Simulation summary

We ran HSE06+D3 on HgIInO6 [No. 150] and found that its V/N is 13.0 Å3/atom.